Computed values

Ca3La4O9 (R3), electrons
functional: r2SCAN+SOC
Seebeck coefficient S at T = 900 K and doping concentration 1e+18 cm⁻³: -595 μV/K
Seebeck coefficient S at T = 900 K and doping concentration 1e+19 cm⁻³: -398 μV/K
Seebeck coefficient S at T = 900 K and doping concentration 1e+20 cm⁻³: -207 μV/K
Seebeck coefficient S at T = 900 K and doping concentration 1e+21 cm⁻³: -52 μV/K

AuAlCr4S8 (F-43m), at 600 K
functional: r²SCAN
frequency ω at which the normalized cumulative κ$_{L}$ reaches 50%: 51 cm⁻¹
frequency ω at which the normalized cumulative κ$_{L}$ reaches 90%: 217 cm⁻¹

BaBi$_{2}$Mo$_{4}$O$_{16}$ (C2/c, no. 15)
functional: r²SCAN
average on-site force constant of Ba: 72 N/m
average on-site force constant of Bi: 140 N/m
average on-site force constant of Mo: 890 N/m
average on-site force constant of O: 236 N/m

Ba2MgAs2 (Cmc21)
functional: r2SCAN+rVV10
largest phonon frequency in the Brillouin zone: 277 cm⁻¹
ω$_{LO}$,max at Γ: 277 cm⁻¹
mean phonon frequency: 129 cm⁻¹
Debye temperature from the mean phonon frequency: 247 K
widest phononic band gap: 20 cm⁻¹
zero-point energy correction: 24.0 meV/atom